Simulation summary

crystal & system & method & remark & Arrhenius desorption activation energy of the intact molecule at 250 °C [eV] & log10 of the prefactor of molecular desorption in s⁻¹ at 250 °C & decadic logarithm of the molecular desorption rate constant in s⁻¹ at 150 °C & decadic logarithm of the molecular desorption rate constant in s⁻¹ at 250 °C & decadic logarithm of the molecular desorption rate constant in s⁻¹ at 350 °C & decadic logarithm of the molecular desorption rate constant in s⁻¹ at 450 °C \\
\hline
methylated amorphous SiO2 with 2.8 × 10¹⁴ Si-CH3/cm² and 1.4 × 10¹⁴ OH/cm² (SiOCH model) & pyrrole adsorbed, 1.45 nm² of surface per supercell & transition-state theory on r²SCAN+rVV10 & not checked against measurements; one patch of a glass that a learned potential made; the slab may have a lower form & 0.58 & 16.1 & 9.2 & 10.6 & 11.5 & 12.1 \\